GeO6SnZr2 [P4/mmm, no. 123], at 4 GPa; PBE0@PBE; calculated smallest direct gap: 3.467 eV
GaAl6P7 [Cm]; GGA-PBEsol; calculated smallest direct gap: 1.765 eV